formula & case & method & remark & relative electronic energy of the doublet state (quartet = 0) [eV] \\
\hline
gaseous Co(acac)(C4H6)⁻ & quartet, anion of: (acetylacetonato)(butadiene)cobalt & PBE0-D3(BJ)//ωB97X-D3(BJ) & a ground state's spin is unsure & 0.11 \\